With LAK + Landauer transport, we obtain for the fcc Rh(111)/H/fcc Rh(111) junction with 7.1 H atoms per nm² (listed from the bottom up, close-packed rows parallel, the two leads aligned) (remark: the same calculation in r2SCAN missed its lab check on sharp joins of pure metals; an idealized interface) an areal resistance of 0.0502 fΩ m², a mean electron reflection probability of 10.0 % and an area-normalized Landauer conductance of 1.994 ×10¹⁵ S/m².
With LAK + Landauer transport, we obtain for the antiphase boundary on (1 1 1) with displacement vector 1/2[1 -1 0] in L12 Al3Lu (remark: the same calculation in r2SCAN missed its lab check on pure metals' clean boundaries) an areal resistance of 1.21 fΩ m², a mean electron reflection probability of 39.6 % and an area-normalized Landauer conductance of 0.3263 ×10¹⁵ S/m².
Calculations on the symmetrical Σ = 9 [1-10] (221) tilt boundary in f.c.c. Ir with LAK + Landauer transport (remark: the same calculation in r2SCAN missed its lab check) yield an areal resistance of 0.676 fΩ m², a mean electron reflection probability of 56.5 % and an area-normalized Landauer conductance of 0.8361 ×10¹⁵ S/m².
Calculations on the interface of fcc Cu(111) with overlying Os2Al3-type Ru2Al3(110) (listed from the bottom up, matched at 12:2 surface cells, strained by up to 2.6%, each crystal's close-packed rows turned from the last one's by 11°) with r2SCAN + Landauer transport (remark: this method missed its lab check on sharp joins of pure metals; an idealized interface) yield an areal resistance of 1.68 fΩ m², a mean electron reflectivity seen from the lower Cu of 71.3 %, a mean electron reflection probability, upper Ru2Al3 side of 36.3 % and an area-normalized Landauer conductance of 0.3208 ×10¹⁵ S/m².
With r2SCAN + Landauer transport, we obtain for the hcp Ti(0001)–bcc Mo(110) contact (the lowest in energy of 3 small samples, listed from the bottom up, matched at 14:15 surface cells, strained by up to 0.7%, close-packed rows parallel, with about 50% of the atoms exchanged at random between the two interfacial planes) (remark: this method missed its lab check on sharp joins of pure metals; the mixing is imposed, and needn't be stable; may not be converged) an areal resistance of 2.36 fΩ m², a mean electron reflectivity seen from the lower Ti of 58.9 %, an average electron reflection coefficient, incident from the top Mo of 75.3 % and an area-normalized Landauer conductance of 0.2841 ×10¹⁵ S/m².
With PBEsol with spin–orbit coupling + Landauer transport, we obtain for the asymmetric 35.4° grain boundary (1 -4 1)/(-11 -4 5) (Σ27) in fluorite AuAl2 (remark: the same calculation in r2SCAN missed its lab check on pure metals' clean boundaries; may not be converged) an areal resistance of 1.27 fΩ m², an electron reflection coefficient R (mean), (1 -4 1) side incidence of 45.4 %, an electron reflection coefficient R (mean), (-11 -4 5) side incidence of 46.7 % and an area-normalized Landauer conductance of 0.3630 ×10¹⁵ S/m².
Calculations on the asymmetric 33.6° grain boundary (-2 -13 5)/(-3 -3 2) (Σ33) in CsCl-type OsAl with LAK + Landauer transport (remark: the same calculation in r2SCAN missed its lab check on pure metals' clean boundaries; a form of nearly equal energy has another resistance) yield an areal resistance of 1.29 fΩ m², an electron reflection coefficient R (mean), (-2 -13 5) side incidence of 62.4 %, an electron reflection coefficient R (mean), (-3 -3 2) side incidence of 64.0 % and an area-normalized Landauer conductance of 0.4894 ×10¹⁵ S/m².
Calculations on the Σ49 (9-14)[11-2] symmetric tilt grain boundary in bcc Ta with LAK + Landauer transport (remark: the same calculation in r2SCAN missed its lab check; may include another fault beside the boundary; may depend on the cell's size) yield an areal resistance of 1.77 fΩ m², a mean electron reflection probability of 74.7 % and an area-normalized Landauer conductance of 0.4217 ×10¹⁵ S/m².
Calculations on the Σ17 (410)[001] symmetric tilt grain boundary in rock-salt HfN with LAK + Landauer transport (remark: the same calculation in r2SCAN missed its lab check on pure metals' clean boundaries) yield an areal resistance of 1.66 fΩ m², a mean electron reflection probability of 64.3 % and an area-normalized Landauer conductance of 0.3881 ×10¹⁵ S/m².
With r2SCAN + Landauer transport, we obtain for the Σ15 (5-12)[11-2] symmetric tilt grain boundary in CsCl-type IrAl (remark: this method missed its lab check on pure metals' clean boundaries; may not be converged) an areal resistance of 6.17 fΩ m², a mean electron reflection probability of 65.9 % and an area-normalized Landauer conductance of 0.1068 ×10¹⁵ S/m².
Calculations on the metal stack of fcc Ir(111), 4 atomic planes of hexagonal close-packed Ru(0001), and fcc Ir(111) (listed from the bottom up, strained by up to 0.4%, close-packed rows parallel, the two leads aligned) with LAK + Landauer transport (remark: the same calculation in r2SCAN missed its lab check on sharp joins of pure metals; an idealized interface) yield an areal resistance of 0.386 fΩ m², a mean electron reflection probability of 41.6 % and an area-normalized Landauer conductance of 1.079 ×10¹⁵ S/m².
With LAK + Landauer transport, we obtain for the hcp Ru(0001) / Al3-terminated C15 Al2La(111) junction (listed from the bottom up, matched at 13:3 surface cells, strained by up to 1.1%, each crystal's close-packed rows turned from the last one's by 16°) (remark: the same calculation in r2SCAN missed its lab check on sharp joins of pure metals; an idealized interface) an areal resistance of 3.10 fΩ m², a mean electron reflectivity seen from the lower Ru of 86.8 %, a mean electron reflection probability, upper Al2La side of 51.0 % and an area-normalized Landauer conductance of 0.2220 ×10¹⁵ S/m².
Calculations on the fcc Cu(111) / bcc Mo(110) junction (listed from the bottom up, matched at 11:9 surface cells, strained by up to 1%, each crystal's close-packed rows turned from the last one's by 5°) with PBEsol + Landauer transport (remark: the same calculation in r2SCAN missed its lab check; an idealized interface) yield an areal resistance of 1.35 fΩ m², a mean electron reflectivity seen from the lower Cu of 59.2 %, an average electron reflection coefficient, incident from the top Mo of 63.0 % and an area-normalized Landauer conductance of 0.4534 ×10¹⁵ S/m².
Calculations on the Σ99 (557)[1-10] symmetric tilt grain boundary in fcc Cu with LAK + Landauer transport (remark: the same calculation in r2SCAN missed its lab check; a lower structure may exist; may depend on the cell's size) yield an areal resistance of 0.119 fΩ m², a mean electron reflection probability of 11.7 % and an area-normalized Landauer conductance of 0.9839 ×10¹⁵ S/m².
Calculations on the fcc Cu(111)/N (6.8 atoms/nm²)/hcp Ru(0001) stack (listed from the bottom up, matched at 13:12 surface cells, strained by up to 1.4%, each crystal's close-packed rows turned from the last one's by 16°) with LAK + Landauer transport (remark: the same calculation in r2SCAN missed its lab check on sharp joins of pure metals; an idealized interface) yield an areal resistance of 1.16 fΩ m², a mean electron reflectivity seen from the lower Cu of 52.5 %, an average electron reflection coefficient, incident from the top Ru of 69.6 % and an area-normalized Landauer conductance of 0.5282 ×10¹⁵ S/m².
Calculations on the D513 Ni2Al3(11-20) / 7.4 O atoms per nm² / D513 Ni2Al3(11-20) junction (listed from the bottom up, close-packed rows parallel) with r2SCAN + Landauer transport (remark: this method missed its lab check on sharp joins of pure metals; an idealized interface; a lower structure may exist) yield an areal resistance of 2.95 fΩ m², a mean electron reflection probability of 62.5 % and an area-normalized Landauer conductance of 0.2118 ×10¹⁵ S/m².
Calculations on the Σ3 (111)[1-10] symmetric tilt grain boundary (coherent twin) in fcc Au with PBEsol with spin–orbit coupling + Landauer transport (remark: the same calculation in r2SCAN missed its lab check) yield an areal resistance of 0.0536 fΩ m², a mean electron reflection probability of 4.30 % and an area-normalized Landauer conductance of 0.8022 ×10¹⁵ S/m².
With r2SCAN + Landauer transport, we obtain for the asymmetric 43.2° grain boundary (5 -8 4)/(-10 -2 1) (Σ35) in CsCl-type NiAl (remark: this method missed its lab check on pure metals' clean boundaries; may depend on the cell's size; a form of nearly equal energy has another resistance; may not be converged) an areal resistance of 0.691 fΩ m², an electron reflection coefficient R (mean), (5 -8 4) side incidence of 43.3 %, an electron reflection coefficient R (mean), (-10 -2 1) side incidence of 39.4 % and an area-normalized Landauer conductance of 0.5979 ×10¹⁵ S/m².
Calculations on the (112)[1-10] symmetric tilt grain boundary in θ-CuAl2 with r2SCAN + Landauer transport (remark: this method missed its lab check on pure metals' clean boundaries; may include another fault beside the boundary; a lower structure may exist) yield an areal resistance of 0.589 fΩ m², a mean electron reflection probability of 37.0 % and an area-normalized Landauer conductance of 0.6270 ×10¹⁵ S/m².
With PBEsol + Landauer transport, we obtain for the Σ3 [1-10] (774)/(558) asymmetrical tilt grain boundary in bcc molybdenum (remark: the same calculation in r2SCAN missed its lab check) an areal resistance of 0.825 fΩ m², a mean electron reflection probability of 50.6 % and an area-normalized Landauer conductance of 0.6137 ×10¹⁵ S/m².
With LAK + Landauer transport, we obtain for the (33-62)[1-100] symmetric tilt grain boundary of hcp Ru (remark: the same calculation in r2SCAN missed its lab check) an areal resistance of 0.554 fΩ m², a mean electron reflection probability of 45.9 % and an area-normalized Landauer conductance of 0.8288 ×10¹⁵ S/m².
Calculations on the fcc Ir(111) / 4 atomic planes of Mo2N (fcc metal with ordered N in half of its octahedral holes)(001) / fcc Ir(111) junction (listed from the bottom up, matched at 17:6:17 surface cells, strained by up to 2.1%, each crystal's close-packed rows turned from the last one's by 4° then 4°, the two leads aligned) with PBEsol + Landauer transport (remark: the same calculation in r2SCAN missed its lab check on sharp joins of pure metals; an idealized interface; a layer is distorted or partly rebuilt; a lower structure may exist) yield an areal resistance of 2.67 fΩ m², a mean electron reflection probability of 83.6 % and an area-normalized Landauer conductance of 0.3135 ×10¹⁵ S/m².
With PBEsol + Landauer transport, we obtain for the bcc Mo(110) / bcc W(110) junction (listed from the bottom up, strained by up to 0.3%, close-packed rows parallel) (remark: the same calculation in r2SCAN missed its lab check; an idealized interface) an areal resistance of 0.257 fΩ m², a mean electron reflectivity seen from the lower Mo of 31.8 %, an average electron reflection coefficient, incident from the top W of 9.86 % and an area-normalized Landauer conductance of 0.8110 ×10¹⁵ S/m².
With PBEsol with spin–orbit coupling + Landauer transport, we obtain for the CsCl-type NiAl(110) / CsCl-type IrAl(110) junction (listed from the bottom up, strained by up to 2.3%, close-packed rows parallel) (remark: the same calculation in r2SCAN missed its lab check on sharp joins of pure metals; an idealized interface) an areal resistance of 4.61 fΩ m², a mean electron reflection coefficient for incidence from the bottom NiAl layer of 85.0 %, a mean electron reflection probability, upper IrAl side of 54.3 % and an area-normalized Landauer conductance of 0.1511 ×10¹⁵ S/m².